HfTaSSe<sub>3</sub> (Pm, No. 6) was studied in r2SCAN+D3(BJ), where its DOS near E<sub>F</sub> (about ±0.2 eV) equals 0.341 states/eV per atom.
Within LDA, the (110) facet of IrRhZnSn (F-43m, No. 216) (8.8 Å thick film) is found to have a DOS near E<sub>F</sub> (about ±0.2 eV) of 0.579 states/eV per atom.